DFT results

Hg3Pd7Ba2O14 (C2/m, #12), +2.4% [001] uniaxial strain | DFT-PBE | longest distance from Hg to its first shell of neighbours: 2.412 Å | mean transverse strain: -1.205 %
ordered Hg0.25Zn0.75Te (Amm2, #38), -2% [010] uniaxial strain | DFT-PBEsol | longest distance from Hg to its first shell of neighbours: 2.769 Å | mean transverse strain: 0.604 %
ZnHg2PbTe4 (Pmm2, #25), biaxially strained by -0.5% in the (001) plane | DFT-PBEsol | longest distance from Hg to its first shell of neighbours: 2.927 Å | strain normal to the (001) plane: 0.804 %
Hg2Cd3S2Te3 (Cm, #8), biaxially strained by +1.5% in the (001) plane | DFT (LDA) | longest distance from Hg to its first shell of neighbours: 2.793 Å | strain normal to the (001) plane: -2.118 %
Sn8HgAu (C222, #21), -1.6% [100] uniaxial strain | DFT-PBE | longest distance from Hg to its first shell of neighbours: 3.089 Å
Zn5HgS4Se2 (Cm, #8), biaxially strained by +1.5% in the (001) plane | DFT-r2SCAN | longest distance from Hg to its first shell of neighbours: 2.639 Å | strain normal to the (001) plane: -0.951 %
HgCd2MgTe4 (Pm, #6), -1.5% [010] uniaxial strain | DFT-PBEsol | longest distance from Hg to its first shell of neighbours: 2.825 Å | mean transverse strain: 0.516 %
HgYCsSe3 (Cmcm, #63), biaxially strained by -1% in the (001) plane | DFT-r2SCAN | longest distance from Hg to its first shell of neighbours: 2.736 Å | strain normal to the (001) plane: 0.285 %
beta-MoHg2O4, +1.6% [001] uniaxial strain | r²SCAN+D3(BJ) | longest distance from Hg to its first shell of neighbours: 2.213 Å | mean transverse strain: -0.613 %
Hg3S2Te (C2, #5), biaxially strained by +3.6% in the (100) plane | PBE+D3(BJ) | longest distance from Hg to its first shell of neighbours: 2.437 Å | strain normal to the (100) plane: -2.917 %
Zn3HgCdTe5 (Cm, #8), +3% [001] uniaxial strain | DFT-PBEsol | longest distance from Hg to its first shell of neighbours: 2.817 Å | mean transverse strain: -1.111 %
CdHg2Te3 (C2, #5), biaxially strained by -1.2% in the (001) plane | DFT-PBE | longest distance from Hg to its first shell of neighbours: 2.740 Å | strain normal to the (001) plane: 0.760 %
HgCd3S2Se2 (Pmm2, #25), biaxially strained by +1.5% in the (100) plane | DFT-PBEsol | longest distance from Hg to its first shell of neighbours: 2.661 Å | strain normal to the (100) plane: -1.494 %
HgCdPCl (Pmm2, #25), biaxially strained by +1.2% in the (010) plane | DFT-PBE | longest distance from Hg to its first shell of neighbours: 2.440 Å | strain normal to the (010) plane: -0.343 %
Zn2HgBeTe4 (Pm, #6), biaxially strained by +3% in the (001) plane | DFT-PBEsol | longest distance from Hg to its first shell of neighbours: 2.808 Å | strain normal to the (001) plane: -2.247 %
Cd4HgSe2Te3 (Imm2), -0.5% biaxial strain in the (100) plane | DFT-PBEsol | longest distance from Hg to its first shell of neighbours: 2.802 Å | strain normal to the (100) plane: 0.485 %